Calculated properties

Crystal & System & Method & Remark & Result \\
\hline
Si(111), with one H on each top Si atom & etch step Br2(g) → Br (on a further Si) + Br (on a further Si), with the surface's Si-Si parted, and Si-H formed (the first reaction of Br2 near the Ge-Si back bond of (*Si)GeBr3), 1.15 nm² cell & transition-state theory on rev-vdW-DF2//r2SCAN+rVV10 & r2SCAN+rVV10 missed its lab check on barriers; another bond may react more easily & log base 10 of the number of barrier crossings per second per open site from the gas at 25 °C and 1 Torr -3.9; log base 10 of the number of barrier crossings per second per open site from the gas at 250 °C and 1 Torr -1.5; log base 10 of the number of barrier crossings per second per open site from the gas at 600 °C and 1 Torr -0.1; log10 k (k in s⁻¹, reaction from the adsorbed state, 25 °C) -0.4; log10 k (k in s⁻¹, reaction from the adsorbed state, 250 °C) 4.9; log10 k (k in s⁻¹, reaction from the adsorbed state, 600 °C) 7.6 \\
H-terminated Ge(001)-(2×1) & reaction GeCl2(g) + H* → GeHCl2* (insertion in a surface bond) at a surface Ge atom, periodic surface cell, 2.56 nm² & transition-state theory on RPBE//r2SCAN+rVV10 & not checked against measurements & decadic logarithm of the rate per available site in 1/s, from the gas phase over the barrier, at 1 Torr and 300 °C -9.8; decadic logarithm of the rate per available site in 1/s, from the gas phase over the barrier, at 1 Torr and 400 °C -8.1; decadic logarithm of the rate per available site in 1/s, from the gas phase over the barrier, at 1 Torr and 500 °C -6.8 \\